Calculated properties

| Formula | Space group | System | Theory | Remark | Result |
|---|---|---|---|---|---|
| rhombohedral Au$_{5}$Sn | No. 155 | - | r2SCAN+rVV10 | doubtful: the k-mesh, or the interpolation on it, may be too coarse | density of states within about 0.2 eV of the Fermi energy 0.266 states/eV per atom |
| triclinic C$_{20}$H$_{20}$AsF$_{6}$O$_{4}$S$_{12}$ | No. 2 | P = 3 GPa | r2SCAN+D3(BJ) | - | density of states within about 0.4 eV of the Fermi energy 0.063 states/eV per atom |
| Pb3ZrTiSnO9 | Cm | -1.5% biaxial strain in the (010) plane | GGA-PBEsol | - | average volume per atom 13.3 Å^3/atom |
| monoclinic ordered ZnIn$_{0.5}$Al$_{1.5}$O$_{4}$ | No. 8 | - | r²SCAN | doubtful | hole effective mass (harmonic mean over directions) 2.047 m0 |